Simulation summary

Task: estimate the ωB97M-V//r2SCAN+rVV10 result for iPrOH adsorbed on bare monoclinic HfO2(-111) (coverage 0.76 per nm², intact).
Answer: E$_{slab}$+ads − E$_{slab}$ − E$_{ads}$,free -1.68 eV

Q: What does HSE06 give for the vacancy-C pair (V$_\text{Si}$–C$_\text{Si}$) in diamond cubic Si (minimum-energy geometry along the jump path) (remark: a rival form or path lies close; the same calculation in r2SCAN missed its lab check)?
A: The lowest principal value of the force dipole tensor at defect charge q = -1, Fermi level at the top of the valence band (positive when it dilates the crystal) is -36.2 eV, the P$_{2}$ (principal elastic dipole components ordered P$_{1}$ ≤ P$_{2}$ ≤ P$_{3}$, positive = expansive), q = -1, E$_{F}$ = E$_{VBM}$ is -18.9 eV and the highest elastic dipole principal value for the defect with charge -1, Fermi level at the top of the valence band (expansion positive) is -4.7 eV.

Q: What does ωB97M-V without VV10//ωB97X-D3(BJ) give for gaseous InMe2(OiPr) (name: isopropoxodimethylindium)?
A: The μ is 2.23 D.

Task: estimate the r2SCAN ΔSCF result for an O atom (neighbours Ga at 1.80 Å (which has 3 O), Zn at 1.91 Å (4 O), Zn at 1.96 Å (4 O); 2.73 Å from the defect) at an O vacancy holding one H (charge -1; as H on metal; the missing O was bonded to 2 In, 1 Ga and 1 Zn; nearest metals Ga at 2.0 Å, In at 2.2 Å, In at 2.2 Å, Zn at 2.3 Å and In at 3.4 Å) in amorphous multicomponent oxide with In, Ga and Zn cations in a mole ratio of 5:1:3 (remark: not checked against measurements; a learned potential made the glass; it may ionize in a larger cell; metals trap two of the electrons, and in HSE06 such forms are almost never as stable as charge +1; without the cell's charged background, about 0.2 eV higher per unit of positive charge).
Answer: O 1s core-level binding energy shift relative to the O average in the defect-free film -0.11 eV

Task: estimate the scalar-relativistic LDA result for an isolated system of one neutral boron atom and one neutral lutetium atom (lowest electronic state found, relative to the separated-atom limit) (remark: not checked against measurements).
Answer: two-body interaction energy at 1.6 Å separation 0.610 eV, two-body interaction energy at 1.8 Å separation -1.583 eV and two-body interaction energy at 2 Å separation -2.714 eV

Task: estimate the RPBE//r2SCAN+rVV10 result for the reaction Ge2H6(g) → GeH3* + GeH3* (dissociative adsorption) at the two atoms of one dimer (bare Ge and bare Ge) on Cl/Ge(001)-(2×1), Cl-covered everywhere but the reaction site (2.56 nm² supercell) (remark: not checked against measurements).
Answer: adsorption energy before reaction, E(adsorbed) − E(separated) -0.10 eV and reaction energy with the separated reactants as the zero of energy, to the product -0.95 eV

Task: estimate the r2SCAN-D4//PBE0-D3(BJ) result for the gas-phase reaction SiI3OCH(CH3)2 → CH3CHCH2 + SiI3OH (remark: not checked against measurements).
Answer: molar enthalpy of reaction at 298 K 74.1 kJ mol⁻¹

Task: estimate the r2SCAN+rVV10 result for the etch step *OH + *OH → *O + H2O(g) (H2O forming from OH and a neighbouring OH; once the site has reacted with 2 HBr) on clean (0001) face of α-phase Al$_{2}$O$_{3}$ (cell area 1.37 nm²) (remark: not checked against measurements; the initial surface may have a lower form).
Answer: reaction barrier 1.54 eV and max(E$_{later}$ − E$_{earlier}$) over all pairs of states on the reaction pathway, desorption included 2.92 eV